DFT results

Compound  Space group  Functional  Ca 3d PDOS at EF (states/eV/Ca atom)  Ni 3d PDOS at EF (states/eV/Ni atom)  P 3p PDOS at EF (states/eV/P atom)
Ca2NiP  Amm2  r2SCAN meta-GGA  0.48  0.44  0.30